## surface reaction HCOOH* → HCO* + OH* on Ru(10-15) precovered with 1.8 PhEt/nm², 1.69 nm² cell, PhEt: ethylbenzene
optB88-vdW//rev-vdW-DF2 results
remark: the same calculation in rev-vdW-DF2 missed its lab check on clean surfaces' barriers
reverse activation barrier from the separately adsorbed products: 1.00 eV

## SiH2Cl2* → SiHCl2* + H* on CoSi2(111), Si-terminated, 0.7 iPr-DAD nm⁻² precoverage, 1.49 nm² cell, iPr-dad: 1,4-diisopropyl-1,4-diazabutadiene
RPBE//rev-vdW-DF2 results
remark: the saddle is mainly another motion than the bond's breaking
reverse activation barrier from the separately adsorbed products: 1.32 eV
energy of the activated complex relative to the reactant in the gas phase: 0.66 eV

## dissociation of SiH3Cl* into SiH2Cl* and H* on the Si-terminated NbSi2(10-12) surface precovered with 13.7 Si atoms/nm², surface cell area 1.53 nm²
rev-vdW-DF2 results
remark: this method missed its lab check on clean surfaces' barriers; the surface itself rearranges; the layer has a lower arrangement that the search missed
reverse activation barrier from the separately adsorbed products: 1.34 eV

## H2O2* → 2 OH* on Cl-precovered Mo(110) (8.9 Cl/nm²), surface cell area 1.12 nm²
RPBE//rev-vdW-DF2 results
remark: the layer rearranges into a higher form than its reference, and a lower one may exist; the barrier may be too high, as the path starts above the reactants' lowest state; the saddle is mainly another motion than the bond's breaking
reverse activation barrier from the separately adsorbed products: 4.88 eV

## reaction Si2H6* → 2 SiH3* on Ni-terminated δ-Ni2Si(100) (axes b < a < c) precovered with 5.7 CO per nm², surface cell area 1.05 nm²
RPBE//rev-vdW-DF2 results
remark: the layer rearranges into a higher form than its reference, and a lower one may exist
reverse activation barrier from the separately adsorbed products: 1.36 eV
energy of the activated complex relative to the reactant in the gas phase: 0.30 eV
ΔETS relative to the clean surface (gas-phase reference for both): 1.53 eV

## the reaction Si3H8* + Cl* → SiH3SiH2SiH2* + HCl* on Ni/Si-terminated NiSi(111) precovered with 6.9 Cl per nm², 1.16 nm² cell
rev-vdW-DF2 results
remark: this method missed its lab check on clean surfaces' barriers; the surface itself rearranges
reverse activation barrier from the separately adsorbed products: 0.90 eV

## reaction Si2H6* → 2 SiH3* on Si-terminated tetragonal MoSi2(112) precovered with 4.0 N(CH3)2 per nm², surface cell area 1.24 nm²
optB88-vdW//rev-vdW-DF2 results
remark: the same calculation in rev-vdW-DF2 missed its lab check on clean surfaces' barriers; an adsorbed state may be short-lived; the barrier may be too high, as the path starts above the reactants' lowest state
reverse activation barrier from the separately adsorbed products: 1.89 eV

## H transfer to the surface (CH2C* → CHC* + H*) on the Al-terminated Al3Ti(110) slab with a preadsorbed C layer of 10.7 atoms nm⁻², surface cell area 1.4 nm²
r2SCAN+rVV10//rev-vdW-DF2 results
remark: the same calculation in rev-vdW-DF2 missed its lab check on clean surfaces' barriers; the surface itself rearranges; the layer rearranges into a higher form than its reference, and a lower one may exist; the layer rearranges into a lower form than its reference; the layer has a lower arrangement that the search missed; counts from the reactant's rearranged layer; may include a further rebuilding of the surface
reverse activation barrier from the separately adsorbed products: 1.00 eV

## surface reaction SiH3Cl_ad → SiH2Cl_ad + H_ad on Si-terminated WSi2(112) (tetragonal phase) in the presence of 8.0 coadsorbed Cl per nm², surface cell area 1.24 nm²
RPBE//rev-vdW-DF2 results
remark: the surface itself rearranges; the layer rearranges into a lower form than its reference; the layer rearranges into a higher form than its reference, and a lower one may exist; the layer has a lower arrangement that the search missed; may include a further rebuilding of the surface
reverse activation barrier from the separately adsorbed products: 1.36 eV

## SiH3Cl* ⟶ SiH3* + Cl* on a 8.9 nm⁻² Cl-precovered, Si-terminated Mo3Si(110) surface, surface cell area 1.35 nm²
r2SCAN+rVV10//rev-vdW-DF2 results
remark: the same calculation in rev-vdW-DF2 missed its lab check on clean surfaces' barriers; the layer rearranges into a higher form than its reference, and a lower one may exist; the saddle has no imaginary mode on a rigid slab; DFT didn't follow the whole path
reverse activation barrier from the separately adsorbed products: 1.01 eV

## the reaction HCl* → Cl* + H* on Ru/Si-terminated CsCl-type RuSi(110) precovered with 6.2 P per nm², 0.97 nm² cell
RPBE//rev-vdW-DF2 results
remark: the surface itself rearranges
reverse activation barrier from the separately adsorbed products: 0.70 eV

## reaction TaI* → Ta* + I* on Si-terminated TaSi2(10-12) precovered with 15.7 Si per nm², surface cell area 1.53 nm²
rev-vdW-DF2 results
remark: this method missed its lab check on clean surfaces' barriers; the surface itself rearranges; the layer rearranges into a lower form than its reference; an adsorbed state may be short-lived; counts from the reactant's rearranged layer; the top may be too high, as its layer is in a higher form than the reactant's; the layer is metastable
reverse activation barrier from the separately adsorbed products: 0.30 eV

## SiH4(ads) → SiH3(ads) + H(ads) on Si-terminated PtSi(011), axes b < a < c, at an Pt precoverage of 17.7 nm⁻², surface cell area 1.58 nm²
RPBE//rev-vdW-DF2 results
remark: a bond is so stretched that an adsorbate may be little more than its pieces; the saddle has no imaginary mode on a rigid slab
reverse activation barrier from the separately adsorbed products: 1.82 eV

## surface reaction SiH2Cl2* → SiH2Cl* + Cl* on the silicon-terminated (111) face of C54-phase TiSi2 at an initial C6H6 coverage of 1.7 per nm², surface cell area 1.82 nm²
optB88-vdW//rev-vdW-DF2 results
remark: the same calculation in rev-vdW-DF2 missed its lab check on clean surfaces' barriers; the saddle has no imaginary mode on a rigid slab
reverse activation barrier from the separately adsorbed products: 0.50 eV
energy of the activated complex relative to the reactant in the gas phase: -0.59 eV

## reaction NiCl2* + Si* -> NiCl* + SiCl* on silicon-terminated NiSi2(111) precovered with 15.6 Si/nm², surface cell area 1.15 nm²
RPBE//rev-vdW-DF2 results
remark: an adsorbed state may be short-lived; the surface itself rearranges; a lower path, on which other bonds change too, may exist; the path may rise further; only an estimate, as no saddle converged
reverse activation barrier from the separately adsorbed products: 1.20 eV

## the reaction Si2H6* → 2 SiH3* on Ir(111) precovered with 3.1 acac per nm², 1.61 nm² cell, acac: acetylacetonate
r2SCAN+rVV10//rev-vdW-DF2 results
remark: the same calculation in rev-vdW-DF2 missed its lab check on clean surfaces' barriers; a bond is so stretched that an adsorbate may be little more than its pieces; the layer rearranges into a higher form than its reference, and a lower one may exist; the layer has a lower arrangement that the search missed; the search may have missed a lower arrangement of the layer; the path may rise further; only an estimate, as no saddle converged
reverse activation barrier from the separately adsorbed products: 4.50 eV